DFT results

r²SCAN predicts that S at the fcc Ir Σ7 (321)[-111] symmetric tilt GB (preferred segregation site, areal solute density 1/0.83 nm⁻²) has a shortest S-Ir distance from the solute of 2.27 Å, a Bader charge of the S solute of -0.24 e and a Voronoi volume of the S solute of 15.5 Å³.